At the r²SCAN level, the scandium magnesium zirconium oxide ScMgZr2O (space group P4/mmm) shows a volume of 18.0 Å³ per atom.